Task: estimate the transition-state theory with Eckart tunneling on ωB97M-V//ωB97X-D3(BJ) result for the gas-phase oxidative addition Ru(C2H5)Cp(CO) + H2 → RuH2(C2H5)Cp(CO) (remark: this method missed its lab check on rates; part of the path wasn't followed, so the barrier may be higher; a lower saddle may exist; one step's saddle wasn't found in DFT; may be far slower at low pressure).
Answer: log10 k at 100 °C (high-pressure limit, k in cm³ molecule⁻¹ s⁻¹) -18.7, log10 k at 200 °C (high-pressure limit, k in cm³ molecule⁻¹ s⁻¹) -16.8, log10 k at 300 °C (high-pressure limit, k in cm³ molecule⁻¹ s⁻¹) -15.6 and log10 k at 400 °C (high-pressure limit, k in cm³ molecule⁻¹ s⁻¹) -14.7

Q: What does r2SCAN on HSE06 geometries give for a vacancy on the Si sublattice next to a H interstitial defect in 4H-SiC (4H polytype, charge -2, spin 1/2, on the quasi-cubic site of Si, about C1 symmetry, nucleus: Si with 4 C at 1.83 to 1.90 Å, 1.83 Å from the atom with the most spin, the lower in isotropic coupling's size of 2 such)?
A: The N↑ − N↓ in the atom's Voronoi cell is 0.005 electrons.

Task: estimate the B3LYP-D4/C-PCM with no outer waters result for [RuF3(H2O)3]⁰(aq) (octahedral coordination, spin doublet).
Answer: O-H bond distance (most positive H) 0.973 Å, zero-point energy (ZPE) 214.7 kJ mol⁻¹ and number of atoms coordinated to Ru 6

Q: What does optB88-vdW//r2SCAN+rVV10 give for the reaction O-H* + MoOCl4 → O-MoOCl3* + HCl on a-Al2O3 slab with 7.2 surface OH per nm² (in-plane cell area 1.11 nm²) (remark: r2SCAN+rVV10 missed its lab check on barriers; includes a surface proton's move; one patch of a glass that a learned potential made; other bonds change too; the slab has a lower form)?
A: The barrier height measured from the adsorbed state is 0.35 eV.

Task: estimate the TASK result for oxygen interstitial close to the amorphous HfO2/amorphous InGaZn4O7 interface (0.5 Å into the amorphous InGaZn4O7 from interface 1, bonded to 1 Ga + 1 Hf + 1 O at charge 0, bonded to 1 Ga + 1 Hf + 2 Zn at charge -2) (remark: one site in one model; shallow levels aren't counted).
Answer: equilibrium charge state for E_F = E_VBM of a-InGaZn4O7 0.00 e and thermodynamically stable charge state for E_F at the a-InGaZn4O7 CBM -2 e

Task: estimate the HSE06 on r2SCAN geometries result for an In atom (bonded to 5 O; 3.93 Å from the defect) at an O vacancy holding two H (charge +2; as one H on metal and a hydroxyl; the missing O was bonded to 1 In, 1 Ga and 2 Zn; nearest metals Ga at 1.8 Å, Zn at 2.1 Å, In at 2.5 Å, Zn at 2.9 Å and Zn at 3.5 Å) in non-crystalline In–Ga–Zn oxide with [In]:[Ga]:[Zn] = 4:2:3 (remark: such values missed their lab check, which had only other elements; a learned potential made the glass).
Answer: indium-115 quadrupolar coupling C_Q 249 MHz

Q: What does harmonic transition-state theory on rev-vdW-DF2 give for CH3I* → CH3* + I* on Al/Rh-terminated RhAl(110) (remark: this method missed its lab check on barriers)?
A: The log10 k_fwd (s⁻¹) at 200 °C is 6.2, the log10 k_fwd (s⁻¹) at 300 °C is 7.4, the log10 k_fwd (s⁻¹) at 400 °C is 8.2, the log10 k_b (s⁻¹ per site, unit coverages) at 300 °C is -3.0 and the log10 of the reactive sticking coefficient at 300 °C is -0.4.

Task: estimate the HISS + transition-state theory with a kT/h prefactor result for a threefold-coordinated C atom with one dangling bond and three Si neighbours, near the interface between Al2O3 and 4H-SiC(0001) (1.0 Å into the 4H-SiC from interface 2, the C face, (000-1), of 4H-SiC against Al2O3, total charge +1, reaction: C-H → bare C + H in a nearby bond) (remark: one path at one site in one model; the products have a lower arrangement; the same calculation in HSE06 missed its lab check).
Answer: log10 of the reverse-reaction rate per second with zero-point vibrational energy correction, 125 °C -13.1 and log10 of the reverse-reaction rate per second with zero-point vibrational energy correction, 400 °C -2.3

Q: What does r2SCAN give for Se at the Si position in zinc-blende Si0.5Ge0.5 (ordered alloy, ground-state structure in each charge state) (remark: not checked against measurements)?
A: The isotropic elastic dipole in charge state +2 with the Fermi level at the VBM (positive for lattice expansion) is 5.3 eV.

Q: What does LAK on r2SCAN geometries give for a Zn atom (bonded to 4 O at 1.98 to 2.04 Å) in amorphous oxide of In and Zn in the atomic ratio 1:5 (pristine structure from quench run 1) (remark: such values missed their lab check; a learned potential made the glass)?
A: The ⁶⁷Zn NQCC (C_Q) is -18.7 MHz.

Q: What does RPBE//r2SCAN+rVV10 give for the etch step CHF3(g) → CF2 (near the surface, with no covalent bond to it) + F (on 1 Ti) + H (on 1 O) (CHF3 breaking its C-F bond) on bare anatase TiO2 (001) slab (1.28 nm² slab cell) (remark: not checked against measurements; a higher saddle may lie on the way; the saddle covers only a later part of the step; the saddle covers only part of the step)?
A: The reverse barrier is 0.17 eV.

Q: What does r2SCAN+rVV10 give for the reaction O-H* + MoO2Br2 → O-MoO2Br* + HBr on a-Ta2O5 slab with 4.7 surface OH per nm² (in-plane cell area 1.27 nm²) (remark: this method missed its lab check on barriers; a lower path may exist; one patch of a glass that a learned potential made; the slab has a lower form)?
A: The transition-state energy relative to the separated reactants is -1.00 eV.

Task: estimate the r2SCAN+rVV10 result for the reaction HfCp(OMe)3 → Hf(OMe)3* + C5H5* (HfCp(OMe)3 = (cyclopentadienyl)trimethoxohafnium) on clean W(110) (in-plane cell area 1.13 nm²) (remark: not checked against measurements).
Answer: reaction energy to the adsorbed products relative to the separated reactants (annealed surface) -4.22 eV

Q: What does rev-vdW-DF2//r2SCAN+rVV10 give for MoCl5 adsorbed on a full inhibitor layer of butylphosphonic acid (bound by BuPO3H2 → PC4H10O3* + H*; 3.8 per nm²) on bare C54-TiSi2(001) (1.57 nm² cell) (remark: not checked against measurements; includes a rearrangement of the surface; the adsorbed precursor is ionized, so this holds only at about one per cell; the slab has a lower form)?
A: The ΔE_ads for the molecularly adsorbed state (negative = stable) is -1.55 eV.

Task: estimate the PBE0-D3(BJ)//ωB97X-D3(BJ) result for the gas-phase dissociative ionization e⁻ + NiF(acac) → NiF + acac⁺ (rearranged) + 2 e⁻ (acac: acetylacetonato) (remark: not checked against measurements).
Answer: thermochemical threshold at 0 K 12.72 eV

Q: What does r2SCAN with half a core hole give for an O atom (neighbours Ga at 1.84 Å (which has 3 O), In at 2.13 Å (6 O), In at 2.15 Å (6 O); 3.07 Å from the defect) at an O vacancy (charge 0; the missing O was bonded to 1 In, 1 Ga and 1 Zn; nearest metals Zn at 1.5 Å, Ga at 1.7 Å, In at 2.1 Å, Ga at 2.9 Å and Zn at 3.5 Å) in non-crystalline In–Ga–Zn oxide with [In]:[Ga]:[Zn] = 2:1:1 (remark: such values missed their lab check; a learned potential made the glass)?
A: The defect-induced shift of the same atom's O K-edge onset is -0.48 eV and the E_centroid(with defect) − E_centroid(without defect) for the same atom's O K-edge absorption is 0.13 eV.